optPBE-vdW predicts that AgBiTe2 (#160) has a formation energy of 0.0 eV per atom.
PET-MAD-S 1.6+D3(BJ) (machine-learned potential) predicts that Hg5ZnS4Te2 (P3m1) has a formation energy of -0.3 eV per atom.
PBEsol gives UIrAl (P-62m) a formation energy of -0.6 eV per atom.
HSE06 predicts that W2VCo2Si4 (#156) has a formation energy of 0.0 eV per atom.
MACE-MPA-0 (machine-learned potential) gives NaCaPbNbO6 (F-43m) a formation energy of -2.1 eV per atom.
r²SCAN predicts that KSnP (P63mc) has a formation energy of -0.4 eV per atom.
optB88-vdW gives Nb3S2 (#139) a formation energy of -0.9 eV per atom.
PBEsol predicts that RuRhNiAg (#35) has a formation energy of 0.4 eV per atom.
RPA@r2SCAN gives RuPtGe2Si2 (#166) a formation energy of -0.2 eV per atom.
PBEsol gives LaScGeN2O2 (#156) a formation energy of -1.7 eV per atom.
WC predicts that CsYS2 (#166) (remark: doubtful: it includes the strain energy of another functional's geometry) has a formation energy of -2.1 eV per atom.
HSE06 predicts that Cr6WSi (#200) has a formation energy of 0.8 eV per atom.
PBEsol gives PtCoNi2B4 (Pm) a formation energy of -0.2 eV per atom.
SOGGA gives Hf2SeS (#164) (remark: doubtful: it includes the strain energy of another functional's geometry) a formation energy of -1.4 eV per atom.
PBEsol gives Au2I4BrCl (#6) a formation energy of -0.2 eV per atom.
HSE06 gives AlIn3N3As (#6) (remark: doubtful: it includes the strain energy of another functional's geometry) a formation energy of -0.2 eV per atom.